DFT results

With r2SCAN+rVV10, we obtain for LiAg3O2 in Ibam a magnetic moment of 0.00 μB/atom.
With r2SCAN+U, we obtain for As2Fe2O7 in C2 a magnetic moment of 0.00 μB/atom.
Calculations on lanthanum thallium germanide (La3TlGe) in P6_3/mmc with r2SCAN yield a magnetic moment of 0.00 μB/atom.
With r2SCAN, we obtain for strontium nickel aluminum silicide (SrNiAl4Si2) in P4/mmm a magnetic moment of 0.00 μB/atom.
Calculations on rocksalt SeZr in Fm-3m with r2SCAN yield a magnetic moment of 0.00 μB/atom.
Calculations on B2Ca3N8 in Cmmm with PBE yield a magnetic moment of 0.00 μB/atom.
With r2SCAN, we obtain for iron cobalt germanide (FeCo9Ge20) in R-3m a magnetic moment of 0.00 μB/atom.
Calculations on Eu3I6SnTe in R3m with r2SCAN+rVV10 yield a magnetic moment of 1.91 μB/atom.